{"compound": "copper platinum antimonide CuPtSb", "space_group": "F-43m", "system": "neutral vacant copper site (Vac_Cu), 24-site supercell, all Δμ = 0 relative to the elemental phases", "method": "optB86b-vdW", "remark": "doubtful: it includes the strain energy of another functional's geometry", "defect formation enthalpy ΔHf [eV]": 0.30}